CdZn2F6 [C2/m]
functional: r²SCAN
average atomic basin volume of cadmium from Bader analysis: 14.8 Å^3
average atomic basin volume of zinc from Bader analysis: 8.8 Å^3
average atomic basin volume of fluorine from Bader analysis: 14.5 Å^3

Sr2Ca3Au2 [C2/m]
functional: r²SCAN
single-crystal elastic constant C11: 28.5 GPa
single-crystal elastic constant C12: 21.4 GPa
single-crystal elastic constant C13: 18.7 GPa
single-crystal elastic constant C22: 42.7 GPa
single-crystal elastic constant C23: 21.1 GPa
single-crystal elastic constant C33: 33.4 GPa

Ti₄OS₈Cl₆ [C2/c]
functional: r2SCAN+rVV10
formation energy: -1.52 eV/atom

Cs4AuH2Cl [P2/m]
functional: r2SCAN with spin–orbit coupling
spin splitting of the valence band: 0.00 meV
linear-in-k valence-band spin-splitting parameter: 0.00 eV Å
conduction-band spin splitting: 0.00 meV
linear spin-splitting coefficient of the conduction band: 0.00 eV Å

Sc₄PdZnAl₂ [R3̄m]
functional: r²SCAN
reflectivity (450 nm): 44 %
reflectivity (550 nm): 48 %
reflectivity (633 nm): 50 %
reflectivity (650 nm): 51 %

Pr₃TiSb₅ [P6₃/mcm]
functional: r2SCAN+rVV10
interband contribution to ε_2 at 3 eV: 16
interband contribution to ε_2 at 5 eV: 11

Sc₃C₂F [Immm]
functional: HSE06
computed direct gap E_g^dir: 0.58 eV
computed E_g^SOC: 0.30 eV
computed smallest same-k valence-to-conduction gap with SOC: 0.58 eV

PtSn₂Bi₂Se₂ [C2/m]
functional: r2SCAN+rVV10
principal EFG component V_zz at the Se site: -3.69 ×10²¹ V/m²
selenium electric field gradient (EFG) asymmetry parameter: 0.39

La₂Fe₂Si₂C [C2/m]
functional: r²SCAN
remark: With all its spins parallel, the crystal lies 81 meV per spin above this order in r2SCAN, which is far less than in the model. So its spins don't follow the model, and none of these values can be relied on
mean Fe spin magnetic moment including the spin polarization it induces: 1.55 Bohr magnetons

LaAcCuS₄ [P2₁/m]
functional: r²SCAN
principal EFG component V_zz at the La site: 4.44 ×10²¹ V/m²
lanthanum electric field gradient (EFG) asymmetry parameter: 0.83
absolute value of eQV_zz/h at the lanthanum nucleus: 22.1 MHz
highest La NQR frequency: 4.39 MHz
principal EFG component V_zz at the Cu site: 4.68 ×10²¹ V/m²
copper electric field gradient (EFG) asymmetry parameter: 0.95

Ca5(PO4)3Br [P63/m]
functional: r²SCAN
computed direct gap E_g^dir: 5.57 eV

NbVO₄ [C222₁]
functional: r2SCAN+U
m_e*[010]: 0.53 m_e
effective electron mass in the a direction: 0.56 m_e
effective mass of electrons along the crystallographic c axis: 34 m_e

Sr₂EuMoO₆ [P2₁/c], 151Eu Mössbauer parameters
functional: r²SCAN
Eu Mössbauer isomer shift with respect to EuF₃: -4.7 mm/s

Na3(HSO4)(SO4) [P21/c]
functional: r²SCAN
NN H–O separation: 1.07 angstrom
NN S–O separation: 1.45 angstrom
NN Na–O separation: 2.21 angstrom

Rb₃Y₃NpS₈ [R3̄m]
functional: r2SCAN+rVV10
Np-site μ_spin magnitude (incl. SOC): 2.78 Bohr magnetons

chlorofluoromethane [P2₁]
functional: r2SCAN+rVV10
bulk modulus: 10 GPa